Simulation summary

| Crystal | System | Theory | Remark | Mo 3d5/2 BE (vs. EF, one-point calibration to experiment) [eV] | ΔBE(Mo 3d5/2) vs. the substrate peak [eV] | Initial-state contribution to the substrate-referenced molybdenum 3d5/2 binding-energy shift [eV] | Mo 3d5/2 final-state shift vs. the substrate line [eV] |
|---|---|---|---|---|---|---|---|
| Mo(110), with half a layer of O in threefold hollows (2×1) | surface Mo atom (bonded to O and 10 Mo, and to O of the adsorbate; 1.2 Å below the adsorbate-free surface's top heavy atom; one of 2 alike) beside intact adsorbed MoOCl4, coverage 0.89 per nm² | r²SCAN ΔSCF on r²SCAN+rVV10 geometries | its lab check passed, but had no case like this; partly dissociated, with a bond stretched by over 18%; at best metastable, as a reacted form is lower | 228.18 | 0.28 | 0.39 | -0.11 |